Simulation summary

Task: estimate the r2SCAN result for intermetallic ZrRhAg₂ (I4/mmm).
Answer: electrons per atom (filled shells, Zr 4d) 3.0, band centre from the Fermi level (filled shells, Zr 4d) -3.07 eV, electrons per atom (filled shells, Rh 4d) 8.5, band centre from the Fermi level (filled shells, Rh 4d) -2.74 eV, electrons per atom (filled shells, Ag 4d) 9.7 and band centre from the Fermi level (filled shells, Ag 4d) -5.55 eV